Computed values

Formula & System & Method & Greatest force pulling the SiI back [eV/Å] & Rise of the SiI at the greatest force [Å] & Angle of its flight from the normal (as the SiI comes clear) [degrees] & Kinetic energy of its lateral motion (as the SiI comes clear) [eV] & Kinetic energy of its rotation and vibration (as the SiI comes clear) [eV] & Kinetic energy of the slab (as the SiI comes clear) [eV] \\
\hline
Si(111), with one H on each top Si atom, then modified (H replaced by I: 0.9 per nm²) & recoil ejection of SiI from the surface, kick along the outward normal to the group SiI as a whole, which has 3 Si-Si bonds to the surface and whose Si lies 2.49 Å below the highest atom, 1.15 nm² cell at 0 K, one trajectory after a recoil of 30.81 eV & r2SCAN molecular dynamics & 4.77 & 1.23 & 0 & 0.00 & 0.72 & 0.42 \\